First-principles data

Formula	Space group	Case	Theory	Remark	Result
(001) AlSiP3 surface	Pnma, orthorhombic	9.1 Å film	revTPSS	-	EA 4.8 eV
VOF	P41212	(001) surface, 7.6 Å film	HSE06	-	avg. NN distance rNN 1.889 Å; z_max − z_min of the slab's atomic positions 6.171 Å; shortest nearest-neighbor distance 1.777 Å
La4Cd2Zn2SbP3O4	Fmm2, orthorhombic	-	PBEsol	-	mean interatomic distance between phosphorus and its 4 nearest neighbouring atoms 2.589 Å
CsHgAlF6	P312, trigonal	neutral F self-interstitial (F(i)), 27-atom cell	r2SCAN+D3(BJ)-ATM	-	total spin moment per cell 1 Bohr magnetons; maximum atom-resolved spin moment 0.382 Bohr magnetons
RuFeIrSi	F-43m	(110) surface, 6.2 Å film	r²SCAN	-	net spin moment 1.0 μB per atom
K2PbO3	Cmc21	Sc substituting for Pb, 1 in 6	r²SCAN	-	total spin moment per cell 1 Bohr magnetons; maximum atom-resolved spin moment 0.730 Bohr magnetons
CaRhIrSn2	P4/nmm, tetragonal	In-for-Sn substitution (In(Sn)) (5-fold site), 25% In	r²SCAN	-	D(E) averaged from about 0.4 eV below to about 0.4 eV above EF 0.449 states/eV per atom
SrPd2Zn	C2/m, monoclinic	neutral Pd-on-Sr antisite (Pd(Sr)) (20-fold site), 36-atom cell	PBEsol	-	D(E) averaged from about 0.4 eV below to about 0.4 eV above EF 0.315 states/eV per atom
Ta2Nb4C3	Cm, monoclinic	neutral Nb vacancy defect (Vac(Nb)) (site 1 of 4), 27-atom cell	PBEsol	-	D(E) averaged from about 0.4 eV below to about 0.4 eV above EF 0.508 states/eV per atom
K2NiF4	I4/mmm	(001) surface, 6.5 Å film	r²SCAN	not the ground state	net spin moment 0.3 μB per atom
cubic CaSiO3 perovskite	-	Co-for-Ca substitution (Co(Ca)), 1 in 7	r²SCAN	doubtful: the cell's symmetry or starting geometry may have kept it from a lower structure	average distance from the dopant site to its 12 nearest neighbors 2.501 Å; relative change in volume per atom -0.848 %
(001) IrPt8 surface	I4/mmm, tetragonal	3.9 Å film	optPBE-vdW	-	vacuum work function 5.9 eV
CdIn2O4	I41/amd, tetragonal	Ta-for-In substitution (Ta(In)), 1 in 8	LDA	doubtful: it includes the strain energy of another functional's geometry	substitution energy -2.0 eV
BaMgTe2O7	Ama2, orthorhombic	La-for-Ba substitution (La(Ba)), 1 in 4	HSE06	doubtful: it includes the strain energy of another functional's geometry	substitution energy -0.4 eV
InGa3Al2N6	P31m, trigonal	-	PBEsol	-	volume per atom 12 Å³ per atom
InSb	-	(110) film, about 8 Å thick, with N for the outermost Sb	PBEsol	-	D(E) averaged from about 0.2 eV below to about 0.2 eV above EF 0.857 states/eV per atom